## V3Al (Fm-3m)
DFT-r2SCAN results
average Bader volume of V: 14.0 Å^3
average Bader volume of Al: 14.9 Å^3